Simulation summary

r2SCAN+rVV10 predicts that Co(CO)3(NO) adsorbed on bare Mo(110) (coverage 0.89 per nm², intact) has a largest Δr(C–O) upon adsorption of 0.184 Å.